- MoOF₄* dissociation to MoF₄* + O* on B/Mo(110) with 23.2 B atoms/nm², slab area 1.12 × 10⁻¹⁴ cm² per cell: r²SCAN+rVV10//rev-vdW-DF2 (remark: the same calculation in rev-vdW-DF2 missed its lab check on clean surfaces' barriers; DFT didn't follow the whole path) ETS relative to the gas-phase reactant -0.32 eV, coverage-induced shift of the transition-state energy from its clean-surface value, both relative to the gas phase 3.75 eV
- reaction Ni(CH2CHCH2)(Cp)* → Ni(CH2CHCH2)* + (Cp)* on Si-terminated NiSi2(111) precovered with 2.6 N(CH3)2 per nm², slab area 1.15 × 10⁻¹⁴ cm² per cell: RPBE//rev-vdW-DF2 ETS relative to the gas-phase reactant 1.30 eV
- the reaction H2* → 2 H* on Si-terminated tetragonal WSi2(112) precovered with 12.1 O per nm², 1.24 nm² cell: RPBE//rev-vdW-DF2 (remark: the barrier may be too high, as the path starts above the reactants' lowest state; the surface itself rearranges; the layer rearranges into a higher form than its reference, and a lower one may exist; may include a further rebuilding of the surface) ETS relative to the gas-phase reactant 1.09 eV, coverage-induced shift of the transition-state energy from its clean-surface value, both relative to the gas phase 0.34 eV
- RuF₅* → RuF₄* + F* on H-precovered, Al-terminated RuAl(100) (14.9 H/nm²), slab area 1.07 × 10⁻¹⁴ cm² per cell: rev-vdW-DF2 (remark: this method missed its lab check on clean surfaces' barriers; the layer rearranges into a higher form than its reference, and a lower one may exist; any barrier to entering the layer is left out) ETS relative to the gas-phase reactant -8.55 eV
- reaction SiH3Cl* → SiH2Cl* + H* on Si-terminated PtSi(011) (axes b < a < c) precovered with 3.8 CH3 per nm², slab area 1.58 × 10⁻¹⁴ cm² per cell: RPBE//rev-vdW-DF2 (remark: any barrier to entering the layer is left out) ETS relative to the gas-phase reactant 0.39 eV
- the reaction Si2H6* → SiH3SiH2* + H* on Ru/Si-terminated CsCl-type RuSi(110) precovered with 6.2 CO per nm², 0.97 nm² cell: rev-vdW-DF2 (remark: this method missed its lab check on clean surfaces' barriers; the saddle has no imaginary mode on a rigid slab; any barrier to entering the layer is left out) ETS relative to the gas-phase reactant -0.52 eV
- reaction HCOOH* → COOH* + H* on Ru(101̄5) precovered with 0.6 p-cymene per nm², 1.69 nm² cell, cymene: p-cymene: rev-vdW-DF2 (remark: this method missed its lab check on clean surfaces' barriers; the search may have missed a lower arrangement of the layer; any barrier to entering the layer is left out) ETS relative to the gas-phase reactant -0.97 eV
- dissociation of adsorbed SiH₄ into SiH₃* and H* on Si-terminated CoSi₂(111) bearing 3.4 acetylacetonate per nm², 1.49 nm² cell, acac: acetylacetonate: rev-vdW-DF2 (remark: this method missed its lab check on clean surfaces' barriers; the layer has a lower arrangement that the search missed; the surface itself rearranges; counts from the reactant's rearranged layer; the top may be too high, as its layer is in a higher form than the reactant's) ETS relative to the gas-phase reactant 1.28 eV
- reaction ScCp2Cl* → ScCpCl* + (Cp)* on Al/Sc-terminated Al3Sc(111) precovered with 3.4 CH3CH(CH2)CH3 per nm², slab area 2.03 × 10⁻¹⁴ cm² per cell: RPBE//rev-vdW-DF2 (remark: DFT didn't follow the whole path) ETS relative to the gas-phase reactant 5.79 eV
- reaction HF* → F* + H* on Si-terminated MnP-type RhSi(011) (axes b < a < c) precovered with 17.7 F per nm², slab area 1.58 × 10⁻¹⁴ cm² per cell: optB88-vdW//rev-vdW-DF2 (remark: the same calculation in rev-vdW-DF2 missed its lab check on clean surfaces' barriers; the layer has a lower arrangement that the search missed; the surface itself rearranges; the layer rearranges into a lower form than its reference; may include a further rebuilding of the surface; only an estimate, as no saddle converged; a reactant or product has no intact minimum) ETS relative to the gas-phase reactant 0.93 eV
- AlH(CH₃)₂* → Al(CH₃)₂* + H* on F-precovered, Al-terminated Al₃Ti(110) (15.0 F/nm²), slab area 1.4 × 10⁻¹⁴ cm² per cell: optB88-vdW//rev-vdW-DF2 (remark: the same calculation in rev-vdW-DF2 missed its lab check on clean surfaces' barriers; the layer has a lower arrangement that the search missed; the saddle has no imaginary mode on a rigid slab; the surface itself rearranges; may include a further rebuilding of the surface; any barrier to entering the layer is left out) ETS relative to the gas-phase reactant -0.95 eV
- reaction Ni(tmeda)Cl2* → Ni(CH3N(CH3)CH2CHN(CH3)CH3)Cl2* + H* on Al/Ni-terminated NiAl(110) precovered with 21.9 Ni per nm², 1.64 nm² cell, tmeda: tetramethylethylenediamine: r²SCAN+rVV10//rev-vdW-DF2 (remark: the same calculation in rev-vdW-DF2 missed its lab check on clean surfaces' barriers; may include the slab's own magnetism; the barrier may be too low, as DFT didn't follow the whole path; may be bound too weakly, as this method favours another spin) ETS relative to the gas-phase reactant -1.23 eV, coverage-induced shift of the transition-state energy from its clean-surface value, both relative to the gas phase -2.06 eV